Simulation summary

| formula | symmetry | case | method | remark | ΔEf [eV/atom] | measured |
|---|---|---|---|---|---|---|
| ilmenite ZnSnO3 | - | - | DFT (PBEsol) | - | -1.6 | - |
| AuSnInSe3 | Cmcm | - | PET-OMat-S (machine-learned potential) | - | -0.4 | - |
| Ni3C | P6_322 | - | DFT (PBEsol) | - | 0.0 | Ni3C (R-3c): formation enthalpy = 38 kJ/mol, or 0.0985 eV/atom (298 K) |
| Ti3Si2 | P4/mbm | - | SG4 | - | -0.9 | - |
| Pd4P | I41/a | - | HSE06 hybrid DFT | doubtful: it includes the strain energy of another functional's geometry | -0.6 | - |
| AsP3Te6 | Cm | - | r2SCAN+D3(BJ) | - | 0.1 | - |
| Mn2ZnC | R-3m | - | DFT (PBEsol) | - | -0.1 | - |
| Y2OBr2 | C2/m | two-dimensional crystal, 1 layer thick | DFT-LDA | doubtful: it includes the strain energy of another functional's geometry | -2.6 | - |
| IrPt2 | P-3m1 | - | r2SCAN meta-GGA | - | 0.1 | - |
| InGa2Sb3 | Cmc2_1 | - | r2SCAN+D4+SOC | doubtful: it includes the strain energy of another functional's geometry | -0.2 | - |
| ReMo2WB8 | Pm | - | r2SCAN meta-GGA | - | -0.3 | - |
| HfZrSSe3 | Cm | two-dimensional crystal, 1 layer thick | PET-OMat-S+D3(BJ) (machine-learned potential) | - | -1.3 | - |
| CaBi2O6 | P-31m | - | DFT-LDA | - | -1.6 | - |
| MnNi2 | I4_1/amd | - | HSE06 hybrid DFT | doubtful: it includes the strain energy of another functional's geometry | -0.2 | - |
| K2CrOF5 | Cmcm | - | r2SCAN meta-GGA | - | -2.8 | - |
| VSnSSe3 | Pm | - | BEEF-vdW | - | -0.5 | - |
| AuGaTe3 | P-1 | - | BLYP | doubtful: it includes the strain energy of another functional's geometry | 0.0 | - |
| SrCo2N2 | I4/mcm | - | r2SCAN+rVV10 | - | -0.4 | - |
| Zr3NbN3 | Cmcm | - | BEEF-vdW | doubtful: it includes the strain energy of another functional's geometry | -1.4 | - |
| Rh2Ni3 | R-3m | - | SevenNet-l3i5 (machine-learned potential) | - | 0.0 | - |
| Sn3Se2S4 | Cm | - | MACE-MPA-0+D3(BJ) (machine-learned potential) | - | -0.5 | - |
| Pt3TeS5 | Cm | - | r2SCAN+rVV10 | doubtful: it includes the strain energy of another functional's geometry | -0.5 | - |
| Be2Mg4Te3Se2S | Cm | - | PET-OMAD-S (machine-learned potential) | - | -0.8 | - |
| MoIr2 | I4_1/amd | - | vdW-DF-cx | doubtful: it includes the strain energy of another functional's geometry | -0.3 | - |
| LaSc2Rh9 | C2/m | - | HSE06 hybrid DFT | doubtful: it includes the strain energy of another functional's geometry | -0.6 | - |
| ThPtIn | P-62m | - | DFT (PBEsol) | - | -1.0 | - |
| MgCd3Te2Se2 | Cmm2 | - | DFT-LDA | - | -0.6 | - |
| Sc6Zr3S2O | C2/m | - | DFT (PBEsol) | - | -1.1 | - |
| BaRhSbO6 | P312 | - | vdW-DF-cx | doubtful: it includes the strain energy of another functional's geometry | -1.6 | - |
| La3YNi14 | R3m | - | MACE-MPA-0 (machine-learned potential) | - | -0.3 | - |
| BaRh2Sb | R-3m | - | MACE-MPA-0 (machine-learned potential) | - | -0.5 | - |
| CrTiZrN3 | I4mm | - | DFT (PBEsol) | - | -1.4 | - |